Calculated properties

With r²SCAN, we obtain for an O atom (bonded to 1 In, 1 Ga and 1 Zn at 1.85 to 2.11 Å) in low-density non-crystalline InGaZnO4 (mass density 4.75 g/cm³) (non-defective cell, melt-quench realization 1) (remark: such values missed their lab check; a learned potential made the glass) a ¹⁷O C_Q of 5.85 MHz and an EFG tensor asymmetry of 0.55.